Calculated properties

## Mn2YB6 [Immm]
r2SCAN meta-GGA results
largest atomic moment: 1.94 μB
magnetisation: 0.00 T
size of the spin polarisation at Fermi level: 0.00 %
lead of parallel spins over the best other order: -134 meV per magnetic atom

## Ga6Mn5 [C2/m]
PBEsol+DMFT at 600 K with a fixed double counting, paramagnetic results
paramagnet's gap by DMFT: 0.0 eV
largest instantaneous local moment along one axis by DMFT: 3.32 μB
paramagnet's largest lasting local moment along one axis by DMFT: 3.08 μB

## In3LaS6 [P21/m]
HSE06 hybrid DFT results
calculated band gap: 1.9 eV

## ZrHf2B6 [P6/mmm]
r2SCAN meta-GGA results
bulk modulus: 252 GPa

## rock-salt PbTe [Fm-3m]
G0W0 from r²SCAN (with r²SCAN's spin-orbit coupling added) results
calculated least direct gap by G0W0 with spin-orbit coupling: 0.30 eV
calculated excess of the least direct gap over the band gap by G0W0 with spin-orbit coupling: 0.00 eV

## Sr3Ga2O6 [I4/mmm]
HSE06, with r²SCAN's spin-orbit correction results
calculated band gap in the cell: 2.90 eV

## Ba2NH [R-3m]
r2SCAN meta-GGA results
bulk modulus: 35 GPa

## CdAl2O7B2 [R32]
r2SCAN meta-GGA results
shear modulus: 40 GPa
Young's modulus: 107 GPa

## orthorhombic Nb2CuO6
r²SCAN+U results
bulk modulus: 142 GPa

## Y4GeS3 [R-3m]
r2SCAN meta-GGA results
magnetic moment: 0.0 μB/atom

## AuGa [Pnma]
r2SCAN meta-GGA results
magnetic moment: 0.0 μB/atom

## BaAlBO3F2 [P63/m]
AFQMC on cohesion (with the RPA's size correction) results
cohesive energy by AFQMC: 6.16 eV per atom
share of the cohesive energy that comes from correlation: 26 %

## In5Ni3Tm2 [Cmc21]
r2SCAN meta-GGA results
remark: 4f levels left out
calculated band gap: 0.0 eV

## MgB4 [Pnma]
r²SCAN+rVV10 results
magnetic moment: 0.0 μB/atom

## NdNiO3 [Pnma]
r2SCAN meta-GGA results
formation energy: -2.5 eV/atom

## Nb2FeCo3 [P63/mmc]
r2SCAN meta-GGA results
volume: 13 Å³/atom